* lithium manganese chloride (Li$_2$MnCl$_4$) in I$\bar{4}$, no. 82: PBEsol+DMFT largest lasting moment of a d shell in the paramagnet 4.865 μB, largest instantaneous moment of a d shell 4.878 μB
* FeGe2F6 in P-1, -1% biaxial strain in the (001) plane: PBEsol+DMFT largest lasting moment of a d shell in the paramagnet 3.914 μB, largest instantaneous moment of a d shell 3.925 μB
* Ir3RuCu2 in P4mm, on the lattice of Ir3NiCu2: PBEsol+DMFT largest lasting moment of a d shell in the paramagnet 0.094 μB, largest instantaneous moment of a d shell 1.570 μB, mass enhancement of the quasiparticles 1.040
* CuFeBi intermetallic in P4/nmm, no. 129: PBEsol+DMFT largest lasting moment of a d shell in the paramagnet 2.005 μB, largest instantaneous moment of a d shell 2.415 μB
* S$_4$Te$_4$Ti$_3$V in P3m1, no. 156: PBEsol+DMFT largest lasting moment of a d shell in the paramagnet 1.256 μB, largest instantaneous moment of a d shell 2.315 μB, mass enhancement of the quasiparticles 1.894
* RhPdIn$_2$ intermetallic in P4/mmm, no. 123, P4/mmm site ordering, fraction of unlike pairs = 33%: PBEsol+DMFT largest lasting moment of a d shell in the paramagnet 0.091 μB, largest instantaneous moment of a d shell 1.134 μB, mass enhancement of the quasiparticles 1.091
* Co$_3$Ni$_5$Al$_4$ intermetallic in P3m1, no. 156: PBEsol+DMFT largest lasting moment of a d shell in the paramagnet 1.605 μB, largest instantaneous moment of a d shell 1.858 μB, mass enhancement of the quasiparticles 3.275
* RePd$_6$Au$_2$ intermetallic in C2/m, no. 12: PBEsol+DMFT largest lasting moment of a d shell in the paramagnet 0.036 μB, largest instantaneous moment of a d shell 0.767 μB, mass enhancement of the quasiparticles 1.041
* Nb$_7$Ti intermetallic in I4/mmm, no. 139: PBEsol+DMFT largest lasting moment of a d shell in the paramagnet 0.261 μB, largest instantaneous moment of a d shell 1.750 μB, mass enhancement of the quasiparticles 1.139
* Mg2Sc2Ti in I4/mmm, +2.25% shear strain between [001] and [110]: PBEsol+DMFT largest lasting moment of a d shell in the paramagnet 0.255 μB, largest instantaneous moment of a d shell 1.707 μB, mass enhancement of the quasiparticles 1.106
* AuNi$_5$ intermetallic in C2/m, no. 12, P = 16 GPa: PBEsol+DMFT largest lasting moment of a d shell in the paramagnet 0.326 μB, largest instantaneous moment of a d shell 1.034 μB, mass enhancement of the quasiparticles 2.224
* Co$_5$Pd intermetallic in P$\bar{3}$m1, no. 164: PBEsol+DMFT largest lasting moment of a d shell in the paramagnet 1.021 μB, largest instantaneous moment of a d shell 1.696 μB, mass enhancement of the quasiparticles 2.409
* triclinic MnC₁₈N₅H₁₆O₄ in P1̄, triclinic, uniaxial [001] strain of +4.5%: PBEsol+DMFT largest lasting moment of a d shell in the paramagnet 3.851 μB, largest instantaneous moment of a d shell 3.944 μB
* Fe4C3O in R-3m: PBEsol+DMFT largest lasting moment of a d shell in the paramagnet 1.315 μB, largest instantaneous moment of a d shell 2.131 μB, mass enhancement of the quasiparticles 2.570
* Ni2PbGa2 in P63/mmc: PBEsol+DMFT largest lasting moment of a d shell in the paramagnet 0.026 μB, largest instantaneous moment of a d shell 0.969 μB, mass enhancement of the quasiparticles 1.153
* MnRuPt6 in Fm-3m: PBEsol+DMFT largest lasting moment of a d shell in the paramagnet 4.066 μB, largest instantaneous moment of a d shell 4.153 μB
* TiMnFePt intermetallic in Pmmm, no. 47, under uniaxial strain of +2.4% in the [001] direction, other dimensions fixed: PBEsol+DMFT largest lasting moment of a d shell in the paramagnet 3.279 μB, largest instantaneous moment of a d shell 3.497 μB
* 1T-palladium diselenide in P$\bar{3}$m1, no. 164: PBEsol+DMFT largest lasting moment of a d shell in the paramagnet 0.037 μB, largest instantaneous moment of a d shell 0.960 μB, mass enhancement of the quasiparticles 1.035
* VMn$_4$Mo$_5$ intermetallic in P4/mmm, no. 123: PBEsol+DMFT largest lasting moment of a d shell in the paramagnet 0.987 μB, largest instantaneous moment of a d shell 2.140 μB, mass enhancement of the quasiparticles 1.750
* tetragonal CuO$_2$Sr, under uniaxial strain of -1.5% in the [001] direction: PBEsol+DMFT largest lasting moment of a d shell in the paramagnet 0.167 μB, largest instantaneous moment of a d shell 0.750 μB, mass enhancement of the quasiparticles 1.603
* Co2NiGe in P4/mmm: PBEsol+DMFT largest lasting moment of a d shell in the paramagnet 0.776 μB, largest instantaneous moment of a d shell 1.567 μB, mass enhancement of the quasiparticles 2.193
* hafnium cobalt oxide (Hf$_3$CoO) in Cmcm, no. 63: PBEsol+DMFT largest lasting moment of a d shell in the paramagnet 0.123 μB, largest instantaneous moment of a d shell 1.445 μB, mass enhancement of the quasiparticles 1.117
* NbNiCo$_2$ intermetallic in P4/mmm, no. 123: PBEsol+DMFT largest lasting moment of a d shell in the paramagnet 0.253 μB, largest instantaneous moment of a d shell 1.728 μB, mass enhancement of the quasiparticles 1.538
* NbAl$_6$ intermetallic in C2/m, no. 12, under uniaxial strain of -0.8% in the [001] direction: PBEsol+DMFT largest lasting moment of a d shell in the paramagnet 0.113 μB, largest instantaneous moment of a d shell 1.737 μB, mass enhancement of the quasiparticles 1.038
* Ti$_2$Ta$_2$CoAl$_7$ intermetallic in Imm2, no. 44: PBEsol+DMFT largest lasting moment of a d shell in the paramagnet 0.450 μB, largest instantaneous moment of a d shell 1.633 μB, mass enhancement of the quasiparticles 1.303
* vanadium arsenide (V$_3$As$_2$) in P4/m, no. 83: PBEsol+DMFT largest lasting moment of a d shell in the paramagnet 1.885 μB, largest instantaneous moment of a d shell 2.515 μB
* CrGeO$_4$ in P$\bar{4}$2$_1$m, no. 113: PBEsol+DMFT largest lasting moment of a d shell in the paramagnet 1.992 μB, largest instantaneous moment of a d shell 2.361 μB
* Fe9Al2In in P-3m1: PBEsol+DMFT largest lasting moment of a d shell in the paramagnet 1.843 μB, largest instantaneous moment of a d shell 2.355 μB
* Tl2MoBr5I in I4mm: PBEsol+DMFT largest lasting moment of a d shell in the paramagnet 1.925 μB, largest instantaneous moment of a d shell 2.384 μB, mass enhancement of the quasiparticles 2.998
* strontium nickel oxide (Sr$_3$NiO) in Pm$\bar{3}$m, no. 221: PBEsol+DMFT largest lasting moment of a d shell in the paramagnet 0.724 μB, largest instantaneous moment of a d shell 1.049 μB, mass enhancement of the quasiparticles 2.123
* FeSnPb intermetallic in Ima2, no. 46: PBEsol+DMFT largest lasting moment of a d shell in the paramagnet 1.566 μB, largest instantaneous moment of a d shell 2.199 μB, mass enhancement of the quasiparticles 4.159
* Ti$_6$PtIn intermetallic in Pm$\bar{3}$, no. 200: PBEsol+DMFT largest lasting moment of a d shell in the paramagnet 0.224 μB, largest instantaneous moment of a d shell 1.660 μB, mass enhancement of the quasiparticles 1.235